DFT results

Compound & Case & Theory & Remark & Electronic free energy relative to AbA BcB stacking with 3×10¹³ electrons per cm² [meV per unit cell] \\
\hline
R-type WS$_{2}$ homobilayer midway between the AbA BcB and AbA CaC registries & sites labeled bottom to top, uppercase for anions, carriers induced equally by top and bottom gates, Fermi-Dirac occupations at 300 K, frozen geometry & LDA & not checked against measurements & 17.44 \\
bilayer of MoSSe (Se-Mo-S from the bottom) on MoSSe (S-Mo-Se from the bottom) midway between AbA BcB and AbA CaC stacking & sites labeled bottom to top, uppercase for anions, carriers induced equally by top and bottom gates, Fermi-Dirac occupations at 300 K, frozen geometry & LDA & not checked against measurements & 17.29 \\
MoS$_{2}$ monolayer covered by a parallel-oriented WS$_{2}$ monolayer in AbA CaC registry & anions in capital letters, lowest plane first, strained to remove the lattice mismatch, gate-doped equally from both sides, carrier distribution at 300 K, atoms not allowed to move & rev-vdW-DF2 with spin-orbit coupling & not checked against measurements & -0.49 \\